Simulation summary

Crystal, Case, Method, Remark, Isotropic ²⁹Si hyperfine coupling a [MHz], Axial ²⁹Si hyperfine coupling b (A∥ = a + 2b) [MHz]
4H-silicon carbide, "S_{Si} center, 4H polytype, charge -1, spin 1/2, on the quasi-cubic site of Si, about Cs symmetry, nucleus: Si with 4 C at 1.88 to 1.89 Å, 1.88 Å from the atom with the most spin, mean of 2 alike", r²SCAN on HSE06 geometries, the isotropic part lacks core polarization, 8.99, -1.14
alpha-quartz silica, "Li_{i}-B_{Si}, charge -1, spin 1/2, about C1 symmetry, nucleus: Si with 4 O at 1.60 to 1.63 Å, 3.17 Å from the atom with the most spin", DD-PBE0 on HSE06 geometries, this charge is never the stable one; the isotropic part lacks core polarization, -28.5, -2.34
diamond cubic silicon, "Se_{Si}-S_{Si}, charge +1, spin 1/2, about C3v symmetry, nucleus: Si with 4 Si at 2.35 to 2.37 Å, 5.9 Å from the atom with the most spin, mean of 6 alike", DD-PBE0 on HSE06 geometries, probably depends on the cell's size; sensitive to the k-mesh; the isotropic part lacks core polarization, -11.0, -0.38
beta-silicon nitride, "Si_{N}-C_{N}, charge -1, spin 1/2, on the N site with 3 Si at a mean 1.73 Å and the N site with 3 Si at a mean 1.73 Å, about C1 symmetry, nucleus: Si with 3 N at 1.73 to 1.74 Å and 1 Si at 2.19 Å, 3.55 Å from the atom with the most spin", PBEsol on HSE06 geometries, this charge is never the stable one; the isotropic part lacks core polarization, -61.5, -2.59